DFT results

Compound, Space group, Functional, Average volume of zirconium atoms by Bader partitioning [Å^3], Average volume of iron atoms by Bader partitioning [Å^3], Average volume of antimony atoms by Bader partitioning [Å^3]
ZrFe4Sb, F-43m, r²SCAN, 13.9, 13.2, 21.9